First-principles data

r²SCAN on HSE06 geometries run on beta-Ga2O3 [C2/m], Mg on Ga's site, charge 0, spin 1/2, on the Ga site with 6 O at a mean 2.00 Å, about C1 symmetry, nucleus: Ga with 6 O at 1.93 to 2.09 Å, 2.09 Å from the atom with the most spin finished: ⁶⁹Ga quadrupolar coupling constant CQ = 16.9 MHz, Voronoi spin population of the atom = -0.006 electrons
r²SCAN on HSE06 geometries run on wurtzite GaN [P63mc], As on N's site next to a vacancy of N, charge 0, spin 1/2, about Cs symmetry, nucleus: Ga with 3 N at 1.95 to 1.97 Å and 1 Ga at 2.61 Å, 3.21 Å from the atom with the most spin finished: ⁶⁹Ga quadrupolar coupling constant CQ = 20.2 MHz, Voronoi spin population of the atom = 0.095 electrons
r²SCAN on HSE06 geometries run on InGaZnO4 [P2/m, No. 10], Li on the Zn site, Ga and Zn ordered in rows, charge +1, spin 1, about C1 symmetry, nucleus: Ga with 5 O at 1.87 to 2.13 Å, 1.91 Å from the atom with the most spin finished: ⁶⁹Ga quadrupolar coupling constant CQ = -13.0 MHz, Voronoi spin population of the atom = -0.011 electrons